Simulation summary

[optB86b-vdW on r²SCAN geometries] tantalum monocarbide (space group Fm3̄m), Sn interstitial defect (Snᵢ) (remark: not checked against measurements; it pushes an atom of C off its site): heat of solution of Sn from bulk tin = 12.80 eV
[r²SCAN+rVV10 on rescaled r²SCAN geometries] nickel monosilicide (space group Pnma), bound O–vacancy pair, with the vacancy on the Si site,, O with 1 Si and 3 Ni neighbors, incl. Si vacancy formation, μ_O from H₂O with H₂ as product, μ_Si from pure Si (remark: not checked against measurements): solution energy without ZPE correction = 3.11 eV, solution energy including r2SCAN zero-point energy = 2.89 eV
[r²SCAN+rVV10 on rescaled r²SCAN geometries] Ta (space group P42/mnm), H trapped at a vacancy, the lowest of the inequivalent Ta sites, H next to 4 Ta, including the vacancy's formation, H taken from H2 gas (remark: not checked against measurements): solution energy without ZPE correction = 2.38 eV, solution energy including r2SCAN zero-point energy = 2.41 eV
[optB86b-vdW on r²SCAN geometries] Al₃Ru₂ (space group I4/mmm), Sc on the Ru site (Sc_{Ru}), rich limits from the elemental reference phases or the onset of spontaneous vacancy formation, neglecting secondary compound phases (remark: not checked against measurements): heat of solution of bulk scandium at the Ru-rich limit = 1.19 eV, heat of solution of bulk scandium at the Al-rich limit = -0.48 eV
[PBEsol on rescaled r²SCAN geometries] tantalum diboride (space group P6/mmm), O interstitial defect (Oᵢ), lowest-energy site, O coordinated by 2 B, O from H₂O with H₂ released (remark: not checked against measurements; the real crystal is probably full of vacancies, unlike this ideal one): solution energy without ZPE correction = 4.31 eV, solution energy including r2SCAN zero-point energy = 4.14 eV
[HSE06 on r²SCAN geometries] an extra Pd atom in amorphous InGaZnO4, charge +2, Fermi level at mid-gap, mean over cells' lowest sites (remark: not checked against measurements; a learned potential made the glass): solution energy relative to a free palladium atom = -3.65 eV
[PBEsol on rescaled r²SCAN geometries] TiRu (space group Pm3̄m), bound N–vacancy pair, with the vacancy on the Ti site,, N adjacent to 1 Ru and 4 Ti, one Ru_Ti antisite formed by Ru vacating its own site, E_f(vacancy) included, reference states: N₂ gas for N, the pure element for removed Ti (remark: not checked against measurements): solution energy without ZPE correction = 2.81 eV, solution energy including r2SCAN zero-point energy = 2.84 eV
[r2SCAN meta-GGA] hafnium diboride (space group P6/mmm), Al interstitial defect (Alᵢ) (remark: not checked against measurements; may not be converged with the cell's size; it pushes an atom of B off its site): heat of solution of Al from bulk aluminum = 9.29 eV
[RPBE on r²SCAN geometries] Y interstitial in a-Ni₅₀Zr₅₀, initially placed in the largest voids and relaxed, averaged over sites (remark: not checked against measurements; a learned potential made the glass): insertion energy relative to bulk Y = 0.72 eV, saddle-point energy of the lowest-barrier hop relative to bulk Y = 2.04 eV
[DD-PBE0 on r²SCAN geometries] extra nickel atom in amorphous SiO₂ with an OH content of one group per six Si atoms, +1 charge state, Fermi level at the middle of the gap, averaged over supercells using the most stable site in each (remark: not checked against measurements; the glass is a bond-switching model): solution energy relative to a free nickel atom = -2.60 eV
[PBEsol on r²SCAN geometries] an extra Y atom in hydrogenated amorphous silicon, with 10% H, charge +1, Fermi level at mid-gap, mean over cells' lowest sites (remark: not checked against measurements; a learned potential made the glass; the glass settled further in some cells): insertion energy relative to bulk Y = -1.36 eV, solution energy relative to a free yttrium atom = -5.97 eV
[r²SCAN+rVV10 on r²SCAN geometries] an extra Ni atom in amorphous HfAl2O5, charge -1, Fermi level at mid-gap, mean over cells' lowest sites (remark: not checked against measurements; a learned potential made the glass; the glass settled further in some cells): insertion energy relative to bulk Ni = 3.22 eV, solution energy relative to a free nickel atom = -1.63 eV
[PBEsol on r²SCAN geometries] Ti (space group P63/mmc), interstitial Zn (remark: not checked against measurements; it pushes an atom of Ti off its site): heat of solution of Zn from bulk zinc = 1.88 eV
[PBEsol on rescaled r²SCAN geometries] tungsten carbide (space group P6̄m2), bound N–vacancy pair, with the vacancy on the W site,, N at W vacancy, 5 W and 1 C neighbours, host C displaced off lattice sites, vacancy formation included, N from NH₃ releasing H₂, elemental W reference (remark: not checked against measurements): solution energy without ZPE correction = 7.06 eV, solution energy including r2SCAN zero-point energy = 6.66 eV
[PBEsol on r²SCAN geometries] Mo2C (space group Pbcn), Ge on C's site, rich limits set by the pure elements or spontaneous vacancies, ignoring other compounds (remark: not checked against measurements): heat of solution of bulk germanium at the Mo-rich limit = 3.74 eV, heat of solution of bulk germanium at the C-rich limit = 4.34 eV
[optB86b-vdW on r²SCAN geometries] ruthenium monosilicide (space group Pm3̄m), Zn interstitial defect (Znᵢ) (remark: not checked against measurements; it pushes an atom of Si off its site): heat of solution of Zn from bulk zinc = 6.15 eV
[optB86b-vdW on r²SCAN geometries] Ta₄N₃ (space group I4/mmm), Ir interstitial defect (Irᵢ), vacancy-ordered rock-salt structure (remark: not checked against measurements): heat of solution of Ir from bulk iridium = 5.05 eV
[PBEsol on r²SCAN geometries] AlOs (space group Pm3̄m), Zn on the Os site (Zn_{Os}) (remark: not checked against measurements): Zn impurity formation energy, referenced to bulk Zn and bulk Os = 0.33 eV
[PBEsol on r²SCAN geometries] W2C (space group P-31m), Pt on W's site, rich limits set by the pure elements or spontaneous vacancies, ignoring other compounds (remark: not checked against measurements): heat of solution of bulk platinum at the W-rich limit = 1.44 eV, heat of solution of bulk platinum at the C-rich limit = 1.34 eV
[optB86b-vdW on r²SCAN geometries] rhodium silicide (space group Pnma), Al on the Rh site (Al_{Rh}), rich limits from the elemental reference phases or the onset of spontaneous vacancy formation, neglecting secondary compound phases (remark: not checked against measurements): heat of solution of bulk aluminum at the Rh-rich limit = 1.59 eV, heat of solution of bulk aluminum at the Si-rich limit = 0.02 eV
[r²SCAN+rVV10 on rescaled r²SCAN geometries] rhodium aluminide (space group Pm3̄m), Ar interstitial defect (Arᵢ), ground-state configuration, 2 Al and 4 Rh around Ar, gaseous Ar as reservoir (remark: not checked against measurements; the small cell strains the interstitial, raising its energy): solution energy without ZPE correction = 13.34 eV, solution energy including r2SCAN zero-point energy = 13.39 eV
[r2SCAN meta-GGA] CoSi2 (space group Fm-3m), Zn on Si's site (remark: not checked against measurements): Zn impurity formation energy, referenced to bulk Zn and bulk Si = 1.35 eV
[RPBE on r²SCAN geometries] IrSi (space group Pnma), La on Si's site, rich limits set by the pure elements or spontaneous vacancies, ignoring other compounds (remark: not checked against measurements; may not be converged with the cell's size): heat of solution of bulk lanthanum at the Ir-rich limit = 1.54 eV, heat of solution of bulk lanthanum at the Si-rich limit = 2.86 eV
[r2SCAN meta-GGA] titanium monosilicide (space group Pnma), Fe on the Si site (Fe_{Si}), rich limits from the elemental reference phases or the onset of spontaneous vacancy formation, neglecting secondary compound phases (remark: not checked against measurements): heat of solution of bulk iron at the Ti-rich limit = 0.18 eV, heat of solution of bulk iron at the Si-rich limit = 1.79 eV
[RPBE on r²SCAN geometries] molybdenum phosphide (space group P6̄m2), Rh on the P site (Rh_{P}), rich limits from the elemental reference phases or the onset of spontaneous vacancy formation, neglecting secondary compound phases (remark: not checked against measurements): heat of solution of bulk rhodium at the Mo-rich limit = 2.04 eV, heat of solution of bulk rhodium at the P-rich limit = 3.29 eV
[r2SCAN meta-GGA] AlSc (space group Pm3̄m), Ir on the Sc site (Ir_{Sc}) (remark: not checked against measurements; may not be converged with the cell's size): Ir impurity formation energy, referenced to bulk Ir and bulk Sc = -0.24 eV
[r2SCAN meta-GGA] Ti2N (space group P42/mnm), Fe on Ti's site (remark: not checked against measurements): Fe impurity formation energy, referenced to bulk Fe and bulk Ti = 2.38 eV
[optB86b-vdW on r²SCAN geometries] Ni3Si (space group Pm-3m), Ti on Si's site, rich limits set by the pure elements or spontaneous vacancies, ignoring other compounds (remark: not checked against measurements): heat of solution of bulk titanium at the Ni-rich limit = -1.80 eV, heat of solution of bulk titanium at the Si-rich limit = 0.01 eV
[r2SCAN meta-GGA] W interstitial in a-LaAlO₃, +3 charge state, Fermi level at the middle of the gap, averaged over supercells using the most stable site in each (remark: not checked against measurements; a learned potential made the glass): insertion energy relative to bulk W = 1.98 eV, solution energy relative to a free tungsten atom = -5.95 eV
[r2SCAN meta-GGA] ZrSi2 (space group Cmcm), In on Si's site, the lowest of the inequivalent sites (remark: not checked against measurements): In impurity formation energy, referenced to bulk In and bulk Si = 0.57 eV
[r2SCAN meta-GGA] dinickel silicide (space group Pnma), Al on the Si site (Al_{Si}) (remark: not checked against measurements): Al impurity formation energy, referenced to bulk Al and bulk Si = -0.05 eV
[r2SCAN meta-GGA] titanium monocarbide (space group Fm3̄m), Cd on the Ti site (Cd_{Ti}) (remark: not checked against measurements): Cd impurity formation energy, referenced to bulk Cd and bulk Ti = 7.96 eV